Computed values

gas-phase dissociative ionization e⁻ + GeH2(OMe)2 → GeH(OMe)2⁺ + H + 2 e⁻ by ωB97M-V//ωB97X-D3(BJ) (remark: not checked against measurements) → thermochemical reaction threshold ΔE(0 K) 10.51 eV
the gas-phase dissociative electron attachment e⁻ + GaCl3(PH3) → GaCl2(PH3) + Cl⁻ by B2GP-PLYP-D3(BJ)//ωB97X-D3(BJ) (remark: not checked against measurements) → thermochemical reaction threshold ΔE(0 K) 0.85 eV
the gas-phase dissociative electron attachment e⁻ + ZrEtCl2 → ZrCl2⁻ + C2H5 by CCSD(T)//ωB97X-D3(BJ) (remark: not checked against measurements) → thermochemical reaction threshold ΔE(0 K) 1.45 eV
TiBr3 + Br⁺ + 2e⁻ channel in the electron ionization of gas-phase TiBr4 by PBE0-D3(BJ)//ωB97X-D3(BJ) (remark: not checked against measurements) → thermochemical reaction threshold ΔE(0 K) 14.90 eV
the gas-phase dissociative ionization e⁻ + CoO(OH) → Co(OH)⁺ + O + 2 e⁻ by r2SCAN-D4//ωB97X-D3(BJ) (remark: not checked against measurements) → thermochemical reaction threshold ΔE(0 K) 13.01 eV
the gas-phase dissociative ionization e⁻ + SeMeCl → SeCl + CH3⁺ + 2 e⁻ by r2SCAN-D4//ωB97X-D3(BJ) (remark: not checked against measurements) → thermochemical reaction threshold ΔE(0 K) 12.56 eV
gas-phase dissociative electron attachment e⁻ + n-C6H14 → CH3CH2CHCH2CH2CH3⁻ + H, parent molecule: hexane by PBE0-D3(BJ)//ωB97X-D3(BJ) (remark: not checked against measurements) → thermochemical reaction threshold ΔE(0 K) 4.15 eV
the gas-phase dissociative electron attachment e⁻ + Mo(O2CH)3 → Mo(O2CH)2 + O2CH⁻ by PBE0-D3(BJ)//ωB97X-D3(BJ) (remark: not checked against measurements) → thermochemical reaction threshold ΔE(0 K) 0.61 eV